Simulation summary

r2SCAN+U+rVV10 predicts that CuIr2O6 (C2/m) has a K_0 of 139 GPa.